First-principles data

formula, symmetry, system, theory, result
hafnium nitride (Hf5N2), R-3m, (10-14) slab, r²SCAN, work function 3.72 eV
CrInO6Te, P-31c, -, r²SCAN, energy of formation -1.72 eV/atom